First-principles data

* AlB₄N₃P₂ (space group R3m, #160): GFN1-xTB (tight binding) average volume per atom 9 Å3/atom